Relaxed structures from a DFT study of these cases:
- a 2-atom Ni cluster on bare Si(100), with buckled dimers (p(2×2))
- a single Ni adatom on bare Si(100), with buckled dimers (p(2×2))
- a 3-atom Ni cluster on bare Si(100), with buckled dimers (p(2×2))
- a 4-atom Ni cluster on bare Si(100), with buckled dimers (p(2×2))
- a 5-atom Ni cluster on bare Si(100), with buckled dimers (p(2×2))
- a 6-atom Ni cluster on bare Si(100), with buckled dimers (p(2×2))

They can include metastable forms and reference structures, such as a clean host or a free molecule. Learned potentials proposed many of the starting structures, and made any amorphous part.

A slab (H16Ni4Si56), relaxed in r2SCAN+rVV10 with the first 32 atoms held:
76
Lattice="10.8715 0 0 0 10.8715 0 0 0 27.7" pbc="T T F"
H 0.814 0.798 2.007
H 6.227 0.815 2
H 1.92 1.904 2.007
H 7.338 1.927 2
H 3.515 3.532 2.007
H 8.969 3.509 2
H 4.622 4.638 2.007
H 10.08 4.621 2
H 6.25 6.233 2.007
H 0.791 6.251 2
H 7.356 7.34 2.007
H 1.903 7.362 2
H 3.533 8.945 2
H 8.951 8.968 2.007
H 4.644 10.056 2
H 10.057 10.074 2.007
Si 0 0 2.928
Si 5.436 0 2.928
Si 2.718 2.718 2.928
Si 8.154 2.718 2.928
Si 0 5.436 2.928
Si 5.436 5.436 2.928
Si 2.718 8.154 2.928
Si 8.154 8.154 2.928
Si 4.077 1.359 4.287
Si 9.513 1.359 4.287
Si 1.359 4.077 4.287
Si 6.795 4.077 4.287
Si 4.077 6.795 4.287
Si 9.513 6.795 4.287
Si 1.359 9.513 4.287
Si 6.795 9.513 4.287
Si 8.125 0.034 5.65
Si 8.135 5.436 5.648
Si 2.713 5.465 5.647
Si 0.054 8.102 5.643
Si 5.368 8.204 5.639
Si 2.738 10.852 5.622
Si 5.496 2.668 5.654
Si 10.799 2.796 5.655
Si 1.294 1.316 6.844
Si 4.029 3.986 6.878
Si 6.721 6.836 6.909
Si 9.542 9.519 6.86
Si 6.827 1.345 7.132
Si 1.432 6.818 7.116
Si 4.08 9.564 7.09
Si 9.492 4.151 7.184
Ni 7.094 4.661 7.702
Si 2.649 2.626 8.149
Si 8.033 8.261 8.189
Si 10.869 0.039 8.254
Si 8.208 2.674 8.541
Ni 8.815 6.154 8.468
Si 2.776 8.21 8.511
Si 5.468 10.853 8.517
Si 0.127 5.51 8.576
Si 5.009 4.927 8.744
Ni 10.045 8.832 9.027
Ni 6.425 6.647 9.163
Si 4.075 1.499 9.665
Si 1.416 3.895 9.668
Si 9.733 1.386 9.8
Si 1.33 9.571 9.798
Si 4.267 6.993 9.891
Si 6.785 9.392 9.871
Si 7.04 4.189 9.982
Si 9.894 6.861 10.262
Si 2.008 0.805 10.469
Si 3.306 4.988 10.549
Si 8.899 10.179 10.533
Si 4.976 3.378 10.785
Si 7.785 6.113 10.988
Si 0.464 2.386 11.269
Si 5.98 7.723 11.347
Si 10.621 8.771 11.427

A slab (H16Ni4Si56), relaxed in PBEsol with the first 32 atoms held:
76
Lattice="10.8715 0 0 0 10.8715 0 0 0 27.7" pbc="T T F"
H 0.814 0.798 2.007
H 6.227 0.815 2
H 1.92 1.904 2.007
H 7.338 1.927 2
H 3.515 3.532 2.007
H 8.969 3.509 2
H 4.622 4.638 2.007
H 10.08 4.621 2
H 6.25 6.233 2.007
H 0.791 6.251 2
H 7.356 7.34 2.007
H 1.903 7.362 2
H 3.533 8.945 2
H 8.951 8.968 2.007
H 4.644 10.056 2
H 10.057 10.074 2.007
Si 0 0 2.928
Si 5.436 0 2.928
Si 2.718 2.718 2.928
Si 8.154 2.718 2.928
Si 0 5.436 2.928
Si 5.436 5.436 2.928
Si 2.718 8.154 2.928
Si 8.154 8.154 2.928
Si 4.077 1.359 4.287
Si 9.513 1.359 4.287
Si 1.359 4.077 4.287
Si 6.795 4.077 4.287
Si 4.077 6.795 4.287
Si 9.513 6.795 4.287
Si 1.359 9.513 4.287
Si 6.795 9.513 4.287
Si 5.474 2.693 5.615
Si 10.83 2.749 5.632
Si 8.175 5.411 5.635
Si 0.056 8.102 5.629
Si 5.392 8.178 5.632
Si 2.736 10.843 5.634
Si 8.13 0.045 5.664
Si 2.684 5.49 5.665
Si 9.544 9.508 6.84
Si 1.367 1.378 6.876
Si 4.133 4.123 6.854
Si 6.783 6.792 6.88
Si 6.712 1.316 7.083
Si 9.51 4.097 7.074
Si 1.339 6.783 7.135
Si 3.991 9.451 7.07
Si 2.66 2.785 8.181
Si 8.05 8.219 8.2
Ni 8.616 0.382 8.252
Si 0.1 0.152 8.389
Si 5.515 5.534 8.364
Si 10.83 5.433 8.509
Si 5.332 10.738 8.477
Si 8.284 2.749 8.565
Si 2.674 8.131 8.558
Ni 4.752 3.455 8.945
Ni 10.009 9.103 9.028
Ni 6.454 1.667 9.313
Si 3.966 1.361 9.721
Si 1.336 3.95 9.743
Si 9.42 6.89 9.737
Si 4.202 6.84 9.817
Si 6.715 9.367 9.808
Si 9.65 1.507 10.031
Si 6.738 3.921 10.001
Si 1.206 9.363 9.981
Si 7.279 6.127 10.324
Si 1.833 0.668 10.38
Si 3.466 4.687 10.43
Si 8.744 10.279 10.594
Si 4.93 2.946 11.333
Si 5.824 7.72 11.32
Si 10.266 8.503 11.345
Si 0.525 2.383 11.365

A slab (H16Ni4Si56), relaxed in rev-vdW-DF2 with the first 32 atoms held:
76
Lattice="10.8715 0 0 0 10.8715 0 0 0 27.7" pbc="T T F"
H 0.814 0.798 2.007
H 6.227 0.815 2
H 1.92 1.904 2.007
H 7.338 1.927 2
H 3.515 3.532 2.007
H 8.969 3.509 2
H 4.622 4.638 2.007
H 10.08 4.621 2
H 6.25 6.233 2.007
H 0.791 6.251 2
H 7.356 7.34 2.007
H 1.903 7.362 2
H 3.533 8.945 2
H 8.951 8.968 2.007
H 4.644 10.056 2
H 10.057 10.074 2.007
Si 0 0 2.928
Si 5.436 0 2.928
Si 2.718 2.718 2.928
Si 8.154 2.718 2.928
Si 0 5.436 2.928
Si 5.436 5.436 2.928
Si 2.718 8.154 2.928
Si 8.154 8.154 2.928
Si 4.077 1.359 4.287
Si 9.513 1.359 4.287
Si 1.359 4.077 4.287
Si 6.795 4.077 4.287
Si 4.077 6.795 4.287
Si 9.513 6.795 4.287
Si 1.359 9.513 4.287
Si 6.795 9.513 4.287
Si 5.462 2.707 5.63
Si 10.84 2.746 5.65
Si 8.178 5.408 5.644
Si 0.044 8.117 5.649
Si 2.736 10.846 5.647
Si 8.126 0.036 5.672
Si 2.676 5.486 5.678
Si 5.405 8.173 5.651
Si 1.363 1.366 6.916
Si 4.086 4.094 6.896
Si 6.787 6.77 6.914
Si 9.504 9.485 6.89
Si 6.716 1.327 7.087
Si 9.529 4.111 7.093
Si 4.01 9.466 7.088
Si 1.343 6.8 7.156
Ni 8.595 0.424 8.326
Si 2.647 2.742 8.266
Si 5.451 5.521 8.337
Si 8.061 8.153 8.268
Si 0.057 0.133 8.387
Si 5.353 10.752 8.512
Si 8.318 2.798 8.621
Si 10.844 5.447 8.551
Si 2.692 8.153 8.577
Ni 4.715 3.457 9.044
Ni 10 9.089 9.123
Ni 6.479 1.698 9.33
Si 1.354 3.978 9.806
Si 4.22 6.859 9.845
Si 6.758 9.391 9.834
Si 4.05 1.369 9.86
Si 9.483 6.89 9.864
Si 6.754 4.026 9.977
Si 1.25 9.434 9.981
Si 9.67 1.532 10.09
Si 1.932 0.702 10.518
Si 3.464 4.734 10.548
Si 7.357 6.183 10.512
Si 8.767 10.307 10.705
Si 0.539 2.409 11.444
Si 5.024 3.03 11.443
Si 5.814 7.783 11.375
Si 10.371 8.544 11.449

A slab (H16Ni4Si56), relaxed in PBEsol with the first 32 atoms held:
76
Lattice="10.8715 0 0 0 10.8715 0 0 0 27.7" pbc="T T F"
H 0.814 0.798 2.007
H 6.227 0.815 2
H 1.92 1.904 2.007
H 7.338 1.927 2
H 3.515 3.532 2.007
H 8.969 3.509 2
H 4.622 4.638 2.007
H 10.08 4.621 2
H 6.25 6.233 2.007
H 0.791 6.251 2
H 7.356 7.34 2.007
H 1.903 7.362 2
H 3.533 8.945 2
H 8.951 8.968 2.007
H 4.644 10.056 2
H 10.057 10.074 2.007
Si 0 0 2.928
Si 5.436 0 2.928
Si 2.718 2.718 2.928
Si 8.154 2.718 2.928
Si 0 5.436 2.928
Si 5.436 5.436 2.928
Si 2.718 8.154 2.928
Si 8.154 8.154 2.928
Si 4.077 1.359 4.287
Si 9.513 1.359 4.287
Si 1.359 4.077 4.287
Si 6.795 4.077 4.287
Si 4.077 6.795 4.287
Si 9.513 6.795 4.287
Si 1.359 9.513 4.287
Si 6.795 9.513 4.287
Si 8.096 0.038 5.616
Si 10.853 2.76 5.621
Si 0.04 8.111 5.632
Si 5.459 8.134 5.646
Si 2.743 10.843 5.612
Si 5.452 2.71 5.665
Si 2.712 5.448 5.658
Si 8.171 5.407 5.672
Si 9.442 9.468 6.823
Si 1.401 1.405 6.864
Si 4.092 4.103 6.969
Si 6.777 6.746 6.998
Si 4.142 9.522 7.001
Si 6.787 1.357 7.095
Si 9.527 4.053 7.099
Si 1.362 6.763 7.077
Si 10.689 0.153 7.989
Si 8.24 8.07 8.247
Si 2.796 2.658 8.255
Si 5.398 5.435 8.399
Si 8.14 2.714 8.517
Si 2.908 8.078 8.488
Si 5.559 10.804 8.545
Si 0.071 5.266 8.557
Ni 3.289 10.302 8.993
Ni 0.949 7.261 9.303
Si 1.059 9.629 9.28
Si 9.531 1.202 9.746
Si 4.129 1.424 9.781
Si 1.531 3.85 9.836
Si 6.928 4.272 9.85
Si 9.538 6.831 9.759
Si 6.939 9.31 9.791
Si 3.95 6.526 10.043
Ni 4.704 8.665 10.136
Si 0.843 1.693 10.433
Si 4.858 3.479 10.541
Si 9.133 9.876 10.506
Si 6.217 7.141 10.588
Ni 2.307 8.789 10.832
Si 2.476 0.167 11.113
Si -0.001 8.44 11.146
Si 8.001 5.832 11.314
Si 3.104 4.78 11.405

A slab (H16Ni4Si56), relaxed in rev-vdW-DF2 with the first 32 atoms held:
76
Lattice="10.8715 0 0 0 10.8715 0 0 0 27.7" pbc="T T F"
H 0.814 0.798 2.007
H 6.227 0.815 2
H 1.92 1.904 2.007
H 7.338 1.927 2
H 3.515 3.532 2.007
H 8.969 3.509 2
H 4.622 4.638 2.007
H 10.08 4.621 2
H 6.25 6.233 2.007
H 0.791 6.251 2
H 7.356 7.34 2.007
H 1.903 7.362 2
H 3.533 8.945 2
H 8.951 8.968 2.007
H 4.644 10.056 2
H 10.057 10.074 2.007
Si 0 0 2.928
Si 5.436 0 2.928
Si 2.718 2.718 2.928
Si 8.154 2.718 2.928
Si 0 5.436 2.928
Si 5.436 5.436 2.928
Si 2.718 8.154 2.928
Si 8.154 8.154 2.928
Si 4.077 1.359 4.287
Si 9.513 1.359 4.287
Si 1.359 4.077 4.287
Si 6.795 4.077 4.287
Si 4.077 6.795 4.287
Si 9.513 6.795 4.287
Si 1.359 9.513 4.287
Si 6.795 9.513 4.287
Si 8.104 0.031 5.631
Si 10.852 2.761 5.634
Si 2.739 10.845 5.629
Si 5.453 2.707 5.67
Si 8.171 5.411 5.68
Si 2.712 5.451 5.676
Si 0.031 8.116 5.652
Si 5.443 8.145 5.663
Si 1.391 1.403 6.888
Si 9.44 9.47 6.873
Si 4.096 4.094 6.986
Si 6.782 6.761 7.006
Si 6.8 1.364 7.11
Si 9.52 4.053 7.123
Si 1.355 6.766 7.108
Si 4.118 9.523 7.053
Si 10.711 0.137 8.049
Si 2.785 2.666 8.286
Si 8.217 8.072 8.301
Si 5.443 5.408 8.399
Si 8.151 2.706 8.562
Si 0.061 5.268 8.592
Si 2.915 8.046 8.579
Si 5.566 10.816 8.561
Ni 3.31 10.25 9.125
Ni 0.925 7.286 9.347
Si 1.06 9.645 9.396
Si 9.547 1.204 9.813
Si 4.128 1.43 9.811
Si 9.504 6.822 9.825
Si 1.526 3.86 9.879
Si 6.913 4.244 9.896
Si 6.895 9.306 9.851
Si 4.022 6.463 10.034
Ni 4.647 8.617 10.4
Si 0.824 1.741 10.582
Si 4.861 3.436 10.683
Si 9.036 9.935 10.681
Si 6.229 7.169 10.808
Ni 2.225 8.837 11.024
Si 2.488 0.219 11.23
Si 10.781 8.451 11.219
Si 8.017 5.768 11.399
Si 3.094 4.806 11.462

A slab (H16Ni5Si56), relaxed in r2SCAN+rVV10 with the first 32 atoms held:
77
Lattice="10.8715 0 0 0 10.8715 0 0 0 27.7" pbc="T T F"
H 0.814 0.798 2.007
H 6.227 0.815 2
H 1.92 1.904 2.007
H 7.338 1.927 2
H 3.515 3.532 2.007
H 8.969 3.509 2
H 4.622 4.638 2.007
H 10.08 4.621 2
H 6.25 6.233 2.007
H 0.791 6.251 2
H 7.356 7.34 2.007
H 1.903 7.362 2
H 3.533 8.945 2
H 8.951 8.968 2.007
H 4.644 10.056 2
H 10.057 10.074 2.007
Si 0 0 2.928
Si 5.436 0 2.928
Si 2.718 2.718 2.928
Si 8.154 2.718 2.928
Si 0 5.436 2.928
Si 5.436 5.436 2.928
Si 2.718 8.154 2.928
Si 8.154 8.154 2.928
Si 4.077 1.359 4.287
Si 9.513 1.359 4.287
Si 1.359 4.077 4.287
Si 6.795 4.077 4.287
Si 4.077 6.795 4.287
Si 9.513 6.795 4.287
Si 1.359 9.513 4.287
Si 6.795 9.513 4.287
Si 5.497 2.689 5.628
Si 10.836 2.75 5.628
Si 2.694 5.459 5.629
Si 10.87 8.151 5.649
Si 2.734 10.819 5.635
Si 8.13 0.038 5.659
Si 8.155 5.441 5.675
Si 5.394 8.187 5.669
Si 1.306 1.3 6.864
Si 4.145 4.106 6.864
Si 9.494 9.522 6.932
Si 1.346 6.82 7.044
Si 6.769 6.82 6.965
Si 6.803 1.385 7.124
Si 9.511 4.103 7.077
Si 4.045 9.52 7.136
Si 2.884 2.537 8.008
Si 10.781 0.054 8.287
Si 5.35 5.52 8.292
Si 8.077 8.253 8.272
Si 5.42 0.03 8.517
Si 8.044 2.828 8.586
Si 2.61 8.262 8.603
Si 10.776 5.581 8.664
Ni 2.193 5.986 8.981
Ni 10.279 3.388 9.122
Si 1.643 3.807 9.386
Si 9.505 1.352 9.819
Si 4.013 1.466 9.762
Si 6.718 9.428 9.8
Si 6.557 4.218 9.85
Si 4.143 6.803 9.87
Si 9.329 7.17 9.919
Si 1.09 9.632 9.877
Ni 8.788 4.984 10.06
Ni 0.633 7.373 10.147
Si 1.908 0.838 10.544
Si 8.783 10.178 10.571
Si 7.262 6.315 10.796
Si 4.619 3.423 10.93
Ni 0.581 4.849 10.937
Si 0.342 2.523 11.121
Si 2.894 5.098 11.092
Si 5.657 7.91 11.318
Si 10.359 8.739 11.55

A slab (H16Ni5Si56), relaxed in r2SCAN+rVV10 with the first 32 atoms held:
77
Lattice="10.8715 0 0 0 10.8715 0 0 0 27.7" pbc="T T F"
H 0.814 0.798 2.007
H 6.227 0.815 2
H 1.92 1.904 2.007
H 7.338 1.927 2
H 3.515 3.532 2.007
H 8.969 3.509 2
H 4.622 4.638 2.007
H 10.08 4.621 2
H 6.25 6.233 2.007
H 0.791 6.251 2
H 7.356 7.34 2.007
H 1.903 7.362 2
H 3.533 8.945 2
H 8.951 8.968 2.007
H 4.644 10.056 2
H 10.057 10.074 2.007
Si 0 0 2.928
Si 5.436 0 2.928
Si 2.718 2.718 2.928
Si 8.154 2.718 2.928
Si 0 5.436 2.928
Si 5.436 5.436 2.928
Si 2.718 8.154 2.928
Si 8.154 8.154 2.928
Si 4.077 1.359 4.287
Si 9.513 1.359 4.287
Si 1.359 4.077 4.287
Si 6.795 4.077 4.287
Si 4.077 6.795 4.287
Si 9.513 6.795 4.287
Si 1.359 9.513 4.287
Si 6.795 9.513 4.287
Si 5.488 2.682 5.63
Si 10.829 2.745 5.621
Si 2.72 5.46 5.635
Si 8.124 5.453 5.643
Si 2.724 10.847 5.636
Si 0.018 8.147 5.652
Si 5.406 8.19 5.675
Si 8.149 10.868 5.672
Si 1.315 1.336 6.887
Si 4.163 4.115 6.882
Si 9.393 4.022 6.993
Si 6.788 6.825 6.979
Si 1.426 6.86 7.032
Si 9.505 9.47 6.98
Si 6.784 1.334 7.089
Si 4.055 9.55 7.108
Si 2.83 2.641 8.068
Si 10.818 0.028 8.279
Si 5.386 5.515 8.315
Si 10.788 5.493 8.272
Si 8.161 8.126 8.365
Si 5.438 10.869 8.538
Si 7.95 2.767 8.56
Si 2.691 8.329 8.602
Ni 10.047 3.541 9.16
Si 1.513 3.977 9.345
Ni 1.713 6.375 9.331
Si 9.512 1.375 9.759
Si 4.046 1.541 9.764
Si 4.07 6.783 9.796
Si 9.7 6.946 9.786
Si 6.725 9.33 9.843
Si 6.713 4.332 9.887
Si 1.266 9.781 9.876
Si 1.889 1.086 10.547
Si 4.519 3.715 10.553
Si 8.725 10.249 10.578
Ni 8.8 4.97 10.696
Ni 0.384 4.917 10.961
Si 0.224 2.645 11.112
Si 2.759 5.197 11.125
Si 10.442 8.798 11.192
Si 7.364 6.446 11.255
Si 5.526 7.893 11.334
Ni 9.43 6.964 11.956

A slab (H16Ni5Si56), relaxed in r2SCAN+rVV10 with the first 32 atoms held:
77
Lattice="10.8715 0 0 0 10.8715 0 0 0 27.7" pbc="T T F"
H 0.814 0.798 2.007
H 6.227 0.815 2
H 1.92 1.904 2.007
H 7.338 1.927 2
H 3.515 3.532 2.007
H 8.969 3.509 2
H 4.622 4.638 2.007
H 10.08 4.621 2
H 6.25 6.233 2.007
H 0.791 6.251 2
H 7.356 7.34 2.007
H 1.903 7.362 2
H 3.533 8.945 2
H 8.951 8.968 2.007
H 4.644 10.056 2
H 10.057 10.074 2.007
Si 0 0 2.928
Si 5.436 0 2.928
Si 2.718 2.718 2.928
Si 8.154 2.718 2.928
Si 0 5.436 2.928
Si 5.436 5.436 2.928
Si 2.718 8.154 2.928
Si 8.154 8.154 2.928
Si 4.077 1.359 4.287
Si 9.513 1.359 4.287
Si 1.359 4.077 4.287
Si 6.795 4.077 4.287
Si 4.077 6.795 4.287
Si 9.513 6.795 4.287
Si 1.359 9.513 4.287
Si 6.795 9.513 4.287
Si 5.459 2.699 5.641
Si 10.849 2.722 5.647
Si 8.157 5.418 5.624
Si 2.731 5.464 5.64
Si 0.017 8.156 5.627
Si 8.129 0.015 5.664
Si 5.386 8.18 5.689
Si 2.743 10.843 5.651
Si 1.342 1.326 6.921
Si 4.088 4.064 6.933
Si 6.763 6.754 6.926
Si 9.522 9.505 6.946
Si 9.486 4.069 7.024
Si 1.462 6.921 7.012
Si 6.754 1.35 7.085
Si 4.077 9.547 7.136
Si 2.688 2.706 8.208
Si 0.127 5.489 8.219
Si 8.063 8.228 8.247
Si 10.868 10.861 8.282
Si 5.336 5.373 8.422
Si 8.107 2.622 8.518
Si 5.39 0.05 8.572
Si 2.718 8.257 8.582
Ni 7.427 6.118 9.103
Ni 9.319 4.414 9.36
Si 1.431 4.107 9.548
Si 9.594 6.86 9.525
Si 9.547 1.254 9.736
Si 3.917 1.486 9.808
Si 6.851 9.504 9.823
Si 4.043 6.734 9.85
Si 1.276 9.681 9.863
Si 6.934 4.063 10.001
Si 4.737 3.56 10.532
Si 6.184 7.394 10.65
Si 1.98 0.799 11.016
Si 0.187 2.559 10.991
Si 10.382 8.566 10.976
Si 8.729 10.291 10.965
Si 3.017 5.074 11.152
Si 7.947 5.867 11.371
Ni 10.095 6.44 11.623
Ni 9.46 4.166 11.743
Ni 0.925 4.556 11.659

A slab (H16Ni5Si56), relaxed in r2SCAN+rVV10 with the first 32 atoms held:
77
Lattice="10.8715 0 0 0 10.8715 0 0 0 27.7" pbc="T T F"
H 0.814 0.798 2.007
H 6.227 0.815 2
H 1.92 1.904 2.007
H 7.338 1.927 2
H 3.515 3.532 2.007
H 8.969 3.509 2
H 4.622 4.638 2.007
H 10.08 4.621 2
H 6.25 6.233 2.007
H 0.791 6.251 2
H 7.356 7.34 2.007
H 1.903 7.362 2
H 3.533 8.945 2
H 8.951 8.968 2.007
H 4.644 10.056 2
H 10.057 10.074 2.007
Si 0 0 2.928
Si 5.436 0 2.928
Si 2.718 2.718 2.928
Si 8.154 2.718 2.928
Si 0 5.436 2.928
Si 5.436 5.436 2.928
Si 2.718 8.154 2.928
Si 8.154 8.154 2.928
Si 4.077 1.359 4.287
Si 9.513 1.359 4.287
Si 1.359 4.077 4.287
Si 6.795 4.077 4.287
Si 4.077 6.795 4.287
Si 9.513 6.795 4.287
Si 1.359 9.513 4.287
Si 6.795 9.513 4.287
Si 5.457 2.661 5.642
Si 10.831 2.781 5.628
Si 8.205 5.419 5.628
Si 5.411 8.179 5.637
Si 2.755 10.85 5.636
Si 8.096 0.033 5.66
Si 2.673 5.473 5.684
Si 0.028 8.114 5.651
Si 1.394 1.429 6.828
Si 4.046 4.015 6.884
Si 6.85 6.821 6.866
Si 9.479 9.488 6.876
Si 9.503 4.095 7.117
Si 4.082 9.517 7.092
Si 6.754 1.35 7.159
Si 1.337 6.825 7.171
Si 10.863 0.069 8.014
Si 5.651 5.219 8.027
Si 2.645 2.754 8.291
Si 8.125 8.196 8.278
Si 8.173 2.697 8.533
Si 2.936 8.042 8.535
Si 10.806 5.435 8.604
Si 5.354 10.87 8.592
Si 4.455 6.48 9.438
Ni 0.931 7.453 9.53
Si 1.24 9.712 9.504
Si 9.697 1.267 9.608
Si 1.467 4.116 9.846
Si 6.725 4.075 9.791
Si 9.383 6.939 9.812
Si 6.77 9.4 9.831
Si 3.748 1.407 9.889
Ni 3.458 9.993 9.904
Si 4.6 3.507 10.636
Si 7.275 6.194 10.648
Si 8.827 10.164 10.614
Si 0.885 2.024 10.701
Ni 3.374 7.558 10.908
Si 3.133 5.266 11.142
Ni 10.856 0.071 11.246
Si 5.637 7.771 11.202
Si 10.453 8.537 11.192
Ni 1.679 9.108 11.52
Si 2.358 0.357 11.612

A slab (H16Ni5Si56, net moment 1 μB), relaxed in r2SCAN+rVV10 with the first 32 atoms held:
77
Lattice="10.8715 0 0 0 10.8715 0 0 0 27.7" pbc="T T F"
H 0.814 0.798 2.007
H 6.227 0.815 2
H 1.92 1.904 2.007
H 7.338 1.927 2
H 3.515 3.532 2.007
H 8.969 3.509 2
H 4.622 4.638 2.007
H 10.08 4.621 2
H 6.25 6.233 2.007
H 0.791 6.251 2
H 7.356 7.34 2.007
H 1.903 7.362 2
H 3.533 8.945 2
H 8.951 8.968 2.007
H 4.644 10.056 2
H 10.057 10.074 2.007
Si 0 0 2.928
Si 5.436 0 2.928
Si 2.718 2.718 2.928
Si 8.154 2.718 2.928
Si 0 5.436 2.928
Si 5.436 5.436 2.928
Si 2.718 8.154 2.928
Si 8.154 8.154 2.928
Si 4.077 1.359 4.287
Si 9.513 1.359 4.287
Si 1.359 4.077 4.287
Si 6.795 4.077 4.287
Si 4.077 6.795 4.287
Si 9.513 6.795 4.287
Si 1.359 9.513 4.287
Si 6.795 9.513 4.287
Si 5.493 2.693 5.628
Si 10.847 2.745 5.628
Si 2.692 5.457 5.622
Si 2.732 10.821 5.628
Si 8.124 0.042 5.662
Si 8.159 5.441 5.666
Si 5.391 8.189 5.669
Si 10.868 8.152 5.661
Si 1.315 1.296 6.872
Si 4.134 4.104 6.862
Si 9.488 9.532 6.946
Si 6.779 6.821 6.954
Si 6.796 1.393 7.134
Si 9.53 4.11 7.066
Si 1.35 6.806 7.056
Si 4.033 9.523 7.135
Si 2.899 2.527 8.007
Si 10.797 0.035 8.285
Si 5.361 5.519 8.263
Si 8.066 8.255 8.271
Si 5.39 0.045 8.552
Si 8.038 2.84 8.613
Si 2.61 8.28 8.644
Si 10.747 5.609 8.707
Ni 2.134 6.028 9.039
Ni 10.246 3.408 9.106
Si 1.625 3.813 9.335
Si 9.53 1.363 9.807
Si 3.938 1.458 9.794
Si 4.161 6.808 9.816
Si 6.706 9.425 9.809
Si 6.53 4.231 9.856
Si 1.1 9.698 9.897
Ni 8.745 4.999 10.033
Si 9.292 7.199 9.954
Ni 0.599 7.46 10.147
Si 8.768 10.206 10.601
Si 7.231 6.328 10.814
Si 1.966 0.785 10.886
Si 4.584 3.433 10.913
Ni 0.584 4.871 10.918
Si 0.38 2.563 11.093
Si 2.882 5.087 11.073
Si 5.628 7.902 11.344
Si 10.312 8.767 11.553

A slab (H16Ni5Si56, net moment 1 μB), relaxed in r2SCAN+rVV10 with the first 32 atoms held:
77
Lattice="10.8715 0 0 0 10.8715 0 0 0 27.7" pbc="T T F"
H 0.814 0.798 2.007
H 6.227 0.815 2
H 1.92 1.904 2.007
H 7.338 1.927 2
H 3.515 3.532 2.007
H 8.969 3.509 2
H 4.622 4.638 2.007
H 10.08 4.621 2
H 6.25 6.233 2.007
H 0.791 6.251 2
H 7.356 7.34 2.007
H 1.903 7.362 2
H 3.533 8.945 2
H 8.951 8.968 2.007
H 4.644 10.056 2
H 10.057 10.074 2.007
Si 0 0 2.928
Si 5.436 0 2.928
Si 2.718 2.718 2.928
Si 8.154 2.718 2.928
Si 0 5.436 2.928
Si 5.436 5.436 2.928
Si 2.718 8.154 2.928
Si 8.154 8.154 2.928
Si 4.077 1.359 4.287
Si 9.513 1.359 4.287
Si 1.359 4.077 4.287
Si 6.795 4.077 4.287
Si 4.077 6.795 4.287
Si 9.513 6.795 4.287
Si 1.359 9.513 4.287
Si 6.795 9.513 4.287
Si 8.112 0.021 5.629
Si 10.845 2.767 5.629
Si 0.017 8.128 5.62
Si 2.743 10.856 5.62
Si 5.464 2.697 5.683
Si 2.73 5.425 5.651
Si 8.173 5.412 5.682
Si 5.44 8.149 5.651
Si 1.391 1.415 6.869
Si 9.461 9.48 6.878
Si 4.105 4.098 6.993
Si 1.336 6.735 7.016
Si 6.775 6.774 6.987
Si 4.132 9.537 7.023
Si 6.829 1.349 7.126
Si 9.524 4.052 7.13
Si 10.747 0.131 8.044
Si 2.806 2.65 8.262
Si 8.214 8.07 8.269
Si 5.483 5.398 8.38
Si 2.857 8.009 8.482
Si 8.192 2.683 8.593
Si 0.097 5.268 8.607
Si 5.611 10.78 8.598
Ni 0.733 7.421 9.093
Ni 3.469 10.122 9.117
Si 1.166 9.715 9.376
Si 9.671 1.205 9.807
Si 4.106 1.415 9.768
Si 9.454 6.771 9.774
Si 1.498 3.77 9.873
Si 6.768 4.106 9.854
Si 7.093 9.38 9.879
Si 4.192 6.684 10.013
Ni 2.114 5.969 10.436
Ni 4.902 8.746 10.511
Si 3.602 4.471 10.839
Ni 2.365 8.502 10.799
Si 0.809 1.762 10.927
Si 6.409 7.265 10.853
Si 9.106 10.072 10.926
Si 2.494 0.029 11.077
Si 10.837 8.389 11.068
Si 5.22 2.899 11.289
Si 7.982 5.644 11.298

A slab (H16Ni5Si56), relaxed in r2SCAN+rVV10 with the first 32 atoms held:
77
Lattice="10.8715 0 0 0 10.8715 0 0 0 27.7" pbc="T T F"
H 0.814 0.798 2.007
H 6.227 0.815 2
H 1.92 1.904 2.007
H 7.338 1.927 2
H 3.515 3.532 2.007
H 8.969 3.509 2
H 4.622 4.638 2.007
H 10.08 4.621 2
H 6.25 6.233 2.007
H 0.791 6.251 2
H 7.356 7.34 2.007
H 1.903 7.362 2
H 3.533 8.945 2
H 8.951 8.968 2.007
H 4.644 10.056 2
H 10.057 10.074 2.007
Si 0 0 2.928
Si 5.436 0 2.928
Si 2.718 2.718 2.928
Si 8.154 2.718 2.928
Si 0 5.436 2.928
Si 5.436 5.436 2.928
Si 2.718 8.154 2.928
Si 8.154 8.154 2.928
Si 4.077 1.359 4.287
Si 9.513 1.359 4.287
Si 1.359 4.077 4.287
Si 6.795 4.077 4.287
Si 4.077 6.795 4.287
Si 9.513 6.795 4.287
Si 1.359 9.513 4.287
Si 6.795 9.513 4.287
Si 5.451 2.713 5.643
Si 10.859 2.711 5.636
Si 8.161 5.41 5.624
Si 2.729 5.472 5.636
Si 0.013 8.16 5.616
Si 2.746 10.837 5.648
Si 8.124 0.03 5.667
Si 5.393 8.159 5.698
Si 1.335 1.308 6.92
Si 4.08 4.08 6.939
Si 9.513 9.498 6.937
Si 9.512 4.067 7.004
Si 6.754 6.71 6.953
Si 1.475 6.952 6.996
Si 6.759 1.387 7.098
Si 4.094 9.553 7.135
Si 2.674 2.704 8.19
Si 0.153 5.501 8.172
Si 8.047 8.207 8.221
Si 0 10.832 8.289
Si 8.134 2.637 8.549
Si 5.314 5.294 8.541
Si 5.393 0.076 8.562
Si 2.724 8.274 8.579
Ni 7.404 6.082 9.132
Ni 9.372 4.442 9.295
Si 1.399 4.088 9.53
Si 9.598 6.885 9.476
Si 9.524 1.192 9.74
Si 3.947 1.554 9.792
Si 6.838 9.485 9.791
Si 3.971 6.711 9.876
Si 1.309 9.709 9.883
Si 7.168 4.045 10.255
Si 4.842 3.636 10.486
Si 6.131 7.385 10.606
Si 0.14 2.541 10.945
Si 2.012 0.845 11.023
Si 10.411 8.543 10.965
Si 8.723 10.225 10.965
Si 2.969 5.038 11.164
Si 7.937 6.043 11.477
Ni 0.836 4.516 11.643
Ni 10.113 6.394 11.561
Ni 9.244 4.154 11.657
